DFT results

r2SCAN run on (0001)-oriented MgNiO3 surface (R-3, no. 148), 13.5 Å film finished: ionization energy = 7.6 eV
HSE06 run on Sr2OTe (Cmcm), (110) surface, 4.1 Å film finished: mean distance to the nearest neighbour = 2.444 Å, distance between the film's outermost nuclei = 2.715 Å, shortest distance between two atoms = 2.138 Å
PET-OMat-S+D3(BJ) (machine-learned potential) run on VS2N3Br2 (P-1, no. 2), neutral vacant S site (Va(S)) (site 1 of 2), 32-atom cell, from the pure elements finished: defect formation energy = 0.0 eV
HSE06 run on (010)-oriented BiNbO4 surface (C2/c, no. 15), 16.8 Å film finished: electron affinity = 4.4 eV